crystal; symmetry; case; functional; remark; electronic density of states near the Fermi level (within about 0.4 eV) [states/eV per atom]
trigonal SnGeSi4; P3m1; -; HSE06; -; 0.037
RuO2; P42/mnm; S substituting for O, 1 in 16; r2SCAN; -; 0.577
orthorhombic Ag2Cu3Al8; Cmmm; Zn substitutional on Ag (Zn_Ag), 1 in 4; HSE06; -; 0.234
tetragonal Y2NiAl4Si2; I4/mmm; -; PBEsol; doubtful: it relaxed to a cell whose proportions differ from the given one's by over 8%; 0.321
2H-Ag; -; -; TM; -; 0.290
tetragonal HfZrNi2Ge4; P4mm; Mn substitutional on Ni (Mn_Ni), 1 in 8; HSE06; -; 0.404
orthorhombic Rh2AgZn3; Cmmm; neutral Ag-on-Zn antisite (Ag_Zn) (14-fold site), 24-atom cell; r2SCAN+D3(BJ)+SOC; -; 0.228
tetragonal LaIrSbO; P4/nmm; neutral Ir-on-La antisite (Ir_La), 32-atom cell; optB88-vdW; -; 0.292